DFT results

free pair of neutral chromium and platinum atoms, lowest-energy electronic solution found, head-on encounter, energy as ECM | scalar-relativistic r²SCAN (remark: not checked against measurements) | distance of closest approach (at 300 eV) 0.857 Å | distance of closest approach (at 1000 eV) 0.643 Å | distance of closest approach (at 3000 eV) 0.4632 Å
Al3Nb (space group #139), off-stoichiometric, +0.2 at.% Al, Strukturbericht D0_22 | r²SCAN + transition-state theory with r²SCAN vibrations (remark: this method missed its lab check on diffusion in compounds; leaves out a mechanism that could be faster; a lower path may exist) | Arrhenius activation energy at 300 °C of the net-transport (not tracer) diffusivity of Al (along c) 4.03 eV | log10 of the net-transport (not tracer) diffusivity of Al in cm²/s at 100 °C (along c) -54.1 | log10 of the net-transport (not tracer) diffusivity of Al in cm²/s at 300 °C (along c) -35.1 | log10 of the net-transport (not tracer) diffusivity of Al in cm²/s at 400 °C (along c) -29.8 | prefactor of the net-transport (not tracer) diffusivity of Al (along c) 2 cm²/s | activation volume of the net-transport (not tracer) diffusivity of Al (along c) 1.33 atomic volumes
reaction RuCp2* → Ru(cyclo[CCHCHCHCH])(Cp)* + H* on Ru(0001) precovered with 10.1 H per nm², surface cell area 1.59 nm² | RPBE//rev-vdW-DF2 (remark: the search may have missed a lower arrangement of the layer; any barrier to entering the layer is left out) | energy of the transition state relative to the gas-phase reactant 0.90 eV
Ni2Si (110) surface (space group #62), outer planes as cut: Ni/Ni/Ni/Si at depths of 0.0/0.2/0.6/0.8 Å, axes: 5.0 × 3.7 × 7.0 Å | RPBE//rev-vdW-DF2 (remark: not checked against measurements) | surface energy (at mid-range chemical potentials) 1.89 J/m²
gas-phase dissociative electron attachment e⁻ + InEt2Cl → InEt2⁻ + Cl | PBE0-D3(BJ)//ωB97X-D3(BJ) (remark: not checked against measurements) | thermochemical threshold energy at 0 K 3.11 eV
a 3-atom Mg cluster on graphene, lowest form found, unreacted with the surface | r²SCAN+rVV10 (remark: this method missed its lab check) | binding energy per atom against isolated adatoms (positive if bound) 0.20 eV | energy to detach one atom as an isolated adatom 0.50 eV | energy per atom relative to the bulk metal 1.48 eV | binding energy per atom against free atoms (positive if bound) 0.34 eV
gas-phase dissociative ionization e⁻ + MgHEt → MgEt⁺ + H + 2 e⁻ | r²SCAN-D4//ωB97X-D3(BJ) (remark: not checked against measurements) | thermochemical threshold energy at 0 K 9.32 eV
a-Si3N4 surface bearing 4.3 NH2 groups and 4.3 NH groups per nm², methoxo(methyl)bis(methylcyclopentadienyl)hafnium adsorbed on a full inhibitor layer of butanal (bound by butanal → C4H8O*; 0.9 per nm²), 10 Pa gas pressure, 1.16 nm² cell | transition-state theory on rev-vdW-DF2//r²SCAN+rVV10 (remark: not checked against measurements; one patch of a glass that a learned potential made; the slab has a lower form; with estimated vibrations) | log10 of the equilibrium fractional coverage by the intact molecule, ignoring reactions (250 °C) -6.3
amorphous In-Ga-Zn oxide (In:Ga:Zn = 4:1:1), O atom (neighbours In at 2.11 Å (which has 5 O), In at 2.12 Å (5 O), In at 2.13 Å (6 O), Zn at 2.15 Å (4 O); 2.58 Å from the defect) at an O vacancy holding one H (charge +1; as H on metal; the missing O was bonded to 3 In and 1 Zn; nearest metals Zn at 1.9 Å, In at 2.1 Å, In at 2.2 Å, In at 2.4 Å and In at 3.6 Å) | LAK ΔSCF on r²SCAN geometries (remark: not checked against measurements; a learned potential made the glass; without the cell's charged background, about 0.2 eV higher per unit of positive charge) | core-level O 1s binding-energy shift (relative to its element's mean in the defect-free film) 0.41 eV
Mo3Al (space group #223), point defect H(i) | DFT (r2SCAN) (remark: not checked against measurements) | formation energy relative to that of H's most stable site (extreme Mo-rich limit, where a native defect costs no energy) 0.00 eV | formation energy relative to that of H's most stable site (extreme Al-rich limit, where a native defect costs no energy) 0.00 eV | formation energy relative to that of H's most stable site (chemical potentials midway between their two extremes) 0.00 eV
clean (110) surface of tungsten, reaction MoF6 → MoF5* + F* at a full inhibitor layer of acetylacetone (enol) (bound by Hacac → C5H7O2* + ½ H2; 2.7 per nm²), 1.48 nm² supercell | r²SCAN+rVV10 (remark: not checked against measurements; the inhibitors move aside, over an unknown barrier; the top may be a constrained point on the way into the layer) | transition-state energy (relative to the separated reactants) -0.64 eV | shift of the transition-state energy by the inhibitor (inhibited less uninhibited surface, each at its best site) 2.60 eV
the reaction cyclo[C(CHCH3)CCHCHCH]* → cyclo[C(CHCH3)CCCHCH]* + H* on Si-terminated NiSi2(111) | optB88-vdW//rev-vdW-DF2 (remark: the same calculation in rev-vdW-DF2 missed its lab check) | activation barrier from the adsorbed reactant 1.44 eV
Mo(110)-(2×1) with 0.5 ML of O in threefold hollow sites, O atom (bonded to 3 Mo of the surface) of reacted N2O (split into N2 (on Mo) and O (on Mo)), areal coverage of 0.89 per square nanometer | PBEsol ΔSCF on r²SCAN+rVV10 geometries (remark: not checked against measurements; other products may be lower) | core-level O 1s binding-energy shift (relative to O bonded to N in gaseous N2O, after adding the adsorbate-free surface's work function) -6.33 eV
atomic O adsorbed on Si-terminated RhSi(011) (MnP structure type, axes b < a < c), surface cell area 1.58 nm² | RPBE//rev-vdW-DF2 (remark: not checked against measurements) | mean formation energy per adsorbate (0.6 per nm², against O2(g)) -1.93 eV
AlH⁻ + I dissociation channel of electron attachment to an isolated AlHI molecule | CCSD(T)//ωB97X-D3(BJ) (remark: not checked against measurements) | thermochemical threshold energy at 0 K 1.91 eV
an extra Ru atom in amorphous La2O3, mean over cells' lowest sites | PBEsol on r²SCAN geometries (remark: not checked against measurements; a learned potential made the glass; charge or spin leaves the guest in some cells; this method may prefer other sites) | transition level above valence band (0/-1) 2.65 eV